DFT results

Compound & Functional & Remark & Activation barrier from the adsorbed reactant [eV] & Energy of the transition state relative to the gas-phase reactant [eV] \\
\hline
dissociation of adsorbed C₂H₆ into 2 adsorbed CH₃ on Ru(101̄5) & rev-vdW-DF2 & this method missed its lab check & 1.47 & 0.99 \\
dissociation step *CH₂NH → *CH₂ + *NH on the (110) facet of Mo & RPBE//rev-vdW-DF2 & - & 0.77 & -1.00 \\